Simulation summary

trisilylamine adsorbed on Ru(0001), with a quarter layer of O in hcp hollows (2×2), molecular adsorption, coverage 0.99 nm⁻²
functional: r2SCAN+rVV10
remark: at best metastable, as a reacted form is lower in r2SCAN+rVV10
shortest bond from adsorbate H to surface Ru: 1.81 Å
maximum change in Si–H bond length upon adsorption: 0.083 Å
maximum change in Si–N bond length upon adsorption: 0.043 Å